Simulation summary

PBEsol predicts that tin(IV) oxide (No. 20) has a lowest Γ-point phonon frequency excluding acoustic modes (imaginary reported as negative) of -67.48 cm-1.
SevenNet-0 (machine-learned potential) gives HfTiMo2N4 (Pmm2) a lowest Γ-point phonon frequency excluding acoustic modes (imaginary reported as negative) of 73.29 cm-1.
MACE-MPA-0 (machine-learned potential) gives Pd1 Pt1 Si2 (No. 31) a lowest Γ-point phonon frequency excluding acoustic modes (imaginary reported as negative) of 47.49 cm-1.
PBE predicts that wurtzite ZnTe (P63mc) has a lowest Γ-point phonon frequency excluding acoustic modes (imaginary reported as negative) of 40.01 cm-1.
LDA gives breithauptite (NiSb) (P63/mmc) (-2% uniaxial strain along [0001]) a lowest Γ-point phonon frequency excluding acoustic modes (imaginary reported as negative) of 135.2 cm-1.
optB88-vdW predicts that 4H-germanium (+2.25% biaxial strain in the (10-10) plane) has a lowest Γ-point phonon frequency excluding acoustic modes (imaginary reported as negative) of 45.19 cm-1.
PET-OMat-S (machine-learned potential) gives a sheet of WMoSe4 (+0.8% uniaxial strain along a shortest lattice vector) a lowest Γ-point phonon frequency excluding acoustic modes (imaginary reported as negative) of 99.30 cm-1.
PBE predicts that trilithium arsenide (No. 225) has a lowest Γ-point phonon frequency excluding acoustic modes (imaginary reported as negative) of 180.1 cm-1 and a direction-averaged optical dielectric constant of 8.674.
SevenNet-0 (machine-learned potential) gives Ba2Hf2O5S (I4/mmm) a lowest Γ-point phonon frequency excluding acoustic modes (imaginary reported as negative) of -66.06 cm-1.
PBEsol predicts that C1 N1 Nb1 Ti1 (No. 123) has a lowest Γ-point phonon frequency excluding acoustic modes (imaginary reported as negative) of 235.4 cm-1.
SevenNet-l3i5 (machine-learned potential) predicts that HfZr2TaO8 (Amm2) has a lowest Γ-point phonon frequency excluding acoustic modes (imaginary reported as negative) of -34.18 cm-1.
PET-OMAD-S (machine-learned potential) predicts that CsCl-type MgLa (-3% biaxial strain in the (001) plane) has a lowest Γ-point phonon frequency excluding acoustic modes (imaginary reported as negative) of 190.0 cm-1.
PET-OMAD-S (machine-learned potential) predicts that Cd4 S1 Se1 Te2 (No. 160) has a lowest Γ-point phonon frequency excluding acoustic modes (imaginary reported as negative) of 24.96 cm-1.
PBE predicts that ordered CdS₀.₅Se₀.₅ (No. 156) has a lowest Γ-point phonon frequency excluding acoustic modes (imaginary reported as negative) of 35.70 cm-1.
LDA predicts that Cd1 Mg6 O8 Zn1 (No. 65) has a lowest Γ-point phonon frequency excluding acoustic modes (imaginary reported as negative) of 121.1 cm-1, a direction-averaged optical dielectric constant of 3.717 and an isotropically averaged refractive index n(λ → ∞) of 1.928.
r²SCAN gives ditantalum pentoxide (No. 65) (+1.5% biaxial strain in the (001) plane) a lowest Γ-point phonon frequency excluding acoustic modes (imaginary reported as negative) of -62.71 cm-1, a direction-averaged optical dielectric constant of 4.902 and an isotropically averaged refractive index n(λ → ∞) of 2.214. Experimentally, unstrained Ta2O5 (phase not stated) has an electronic permittivity of 4.84 (refractive index squared) and a refractive index of 2.27 (at 488 nm).
Stillinger-Weber (force field) gives a two-dimensional structure of Mo1 S1 Se1 (+3.6% uniaxial strain along a shortest lattice vector) a lowest Γ-point phonon frequency excluding acoustic modes (imaginary reported as negative) of 199.8 cm-1.
SevenNet-l3i5 (machine-learned potential) gives Al1 Ga2 In1 O6 (No. 146) a lowest Γ-point phonon frequency excluding acoustic modes (imaginary reported as negative) of 141.8 cm-1.
r²SCAN predicts that Ca1 Cu1 P1 (No. 194) (-3% uniaxial strain along [0001]) has a lowest Γ-point phonon frequency excluding acoustic modes (imaginary reported as negative) of 108.7 cm-1.
PET-OMAD-S (machine-learned potential) gives In2Sn (Fm-3m) a lowest Γ-point phonon frequency excluding acoustic modes (imaginary reported as negative) of 86.20 cm-1.
PET-OMAD-S (machine-learned potential) gives Y2ScInN4 (R3m) a lowest Γ-point phonon frequency excluding acoustic modes (imaginary reported as negative) of 93.11 cm-1.
PBE+D3(BJ) predicts that ordered AlAs₀.₅Sb₀.₅ (No. 160) (+3% shear strain between [1-100] and [0001]) has a lowest Γ-point phonon frequency excluding acoustic modes (imaginary reported as negative) of 57.44 cm-1.
PBEsol gives ferroelectric lithium metaniobate a lowest Γ-point phonon frequency excluding acoustic modes (imaginary reported as negative) of 149.0 cm-1, a direction-averaged optical dielectric constant of 5.482, an isotropically averaged refractive index n(λ → ∞) of 2.341 and an extraordinary minus ordinary refractive index of -0.036. In experiments on it, the electronic permittivity is 4.5 (single crystal, at 1060 nm, square of refractive index at 1.06 um), the refractive index is 2.2 (at 1060 nm, 298 K) and the size of the birefringence is 0.09 (single crystal, at 589 nm).
PBEsol predicts that ordered Sn₀.₂₅Ge₀.₇₅O₂ (No. 3) has a lowest Γ-point phonon frequency excluding acoustic modes (imaginary reported as negative) of 160.4 cm-1, a direction-averaged optical dielectric constant of 4.656 and an isotropically averaged refractive index n(λ → ∞) of 2.158.
LDA gives As1 In1 N1 Sb1 (No. 156) a lowest Γ-point phonon frequency excluding acoustic modes (imaginary reported as negative) of 69.70 cm-1.
PET-OMat-S (machine-learned potential) gives As1 In4 P1 Sb2 (No. 160) a lowest Γ-point phonon frequency excluding acoustic modes (imaginary reported as negative) of 24.74 cm-1.
PET-OMat-S (machine-learned potential) predicts that Co1 Cu2 Ni1 (No. 119) has a lowest Γ-point phonon frequency excluding acoustic modes (imaginary reported as negative) of 187.2 cm-1.
PBE gives ZrO2 (P42/nmc) a lowest Γ-point phonon frequency excluding acoustic modes (imaginary reported as negative) of 73.34 cm-1.
SevenNet-l3i5 (machine-learned potential) predicts that Al1 O6 Sc1 Y2 (No. 146) has a lowest Γ-point phonon frequency excluding acoustic modes (imaginary reported as negative) of 151.2 cm-1.
MACE-MPA-0 (machine-learned potential) predicts that Co1 Ni1 Ru2 (No. 156) has a lowest Γ-point phonon frequency excluding acoustic modes (imaginary reported as negative) of 113.4 cm-1.
vdW-DF gives O1 Pt1 S1 (No. 156) a lowest Γ-point phonon frequency excluding acoustic modes (imaginary reported as negative) of 329.9 cm-1.
PBEsol predicts that Ir1 Ru1 (No. 123) (+1.5% shear strain between [001] and [110]) has a lowest Γ-point phonon frequency excluding acoustic modes (imaginary reported as negative) of 149.8 cm-1.